First-principles data

Task: estimate the RPBE ΔSCF on r2SCAN+rVV10 geometries result for a surface Ir atom (bonded to H and 9 Ir; level with the adsorbate-free surface's top heavy atom; one of 2 alike) beside reacted SiH3(NMe2) (split into C2H6NSi (on Ir) and 3 × H (on Ir)) on pristine iridium (111) substrate (surface coverage 0.98 nm⁻²) (remark: its lab check passed, but had no case like this; other products may be lower).
Answer: core-level Ir 4f7/2 binding energy (from the Fermi level, calibrated to one measured line) 60.36 eV and core-level Ir 4f7/2 binding-energy shift (relative to the substrate's own line) -0.45 eV